Ge DB (O_3 back-bonds) with added F near the GeO2/Ge(110) interface, 2.0 Å into the amorphous GeO2 from interface 2
functional: HSE06
remark: one site in one model; shallow levels aren't counted; a lower structure may be missing
q for all E_F within the Ge band gap: 0.00 e